According to r2SCAN, La2AgCuO2S2 (P-4m2) has an electron density-of-states effective mass of 0.41 mₑ, an effective DOS Nc (T = 300 K) of 6.5e+18 cm^-3, an energy difference between the first and second conduction bands of 0.60 eV, a hole effective mass mh* of 1.1 mₑ, an effective hole mass for density of states calculations of 2.1 mₑ and a valence band effective density of states Nv at 300 K of 7.8e+19 cm^-3.